Simulation summary

## Sc2PtNiZn4 (Amm2)
GGA-PBEsol results
average volume per atom: 16 Å³ per atom

## Ge2 Pt1 Ta2 (C2/m, monoclinic)
GGA-PBEsol results
average volume per atom: 16 Å³ per atom

## Se5 Zr1 (Cmcm, orthorhombic)
HSE06+D3(BJ) results
average volume per atom: 25 Å³ per atom

## Mo2 Ta3 W3 (Immm, orthorhombic)
EAM (force field) results
average volume per atom: 16 Å³ per atom

## ZnHfN2 (P3m1)
HSE results
average volume per atom: 12 Å³ per atom

## Ag1 Au2 (Cmcm, orthorhombic)
r2SCAN+D3(BJ) results
average volume per atom: 17 Å³ per atom

## Hf1 Te18 Ti5 (P1, triclinic)
r2SCAN+D3(BJ) results
average volume per atom: 27 Å³ per atom

## Ca1 Mg2 N1 Zn1 (P4/mmm, tetragonal)
r²SCAN results
average volume per atom: 18 Å³ per atom

## Pb1 Sn3 (I-42d, tetragonal)
GGA-PBEsol results
average volume per atom: 28 Å³ per atom

## La2Ir6Zn (P-3m1)
PET-OMAD-S (machine-learned potential) results
average volume per atom: 18 Å³ per atom

## Al2 Lu6 N1 (Fm-3m, cubic)
HSE results
average volume per atom: 23 Å³ per atom

## In3 Pt1 Y4 (P4/mmm, tetragonal)
PET-OMAD-S (machine-learned potential) results
average volume per atom: 24 Å³ per atom

## NiAu2 (I4/mmm)
MACE-MPA-0 (machine-learned potential) results
average volume per atom: 16 Å³ per atom

## As1 Ba1 Pd1 (P-6m2, hexagonal)
r²SCAN results
average volume per atom: 26 Å³ per atom

## Co4 P4 Se3 Te1 (Pc, monoclinic)
HSE results
average volume per atom: 15 Å³ per atom

## Hg2 S4 Sn1 Zn1 (P-42m, tetragonal)
DFT-LDA results
average volume per atom: 25 Å³ per atom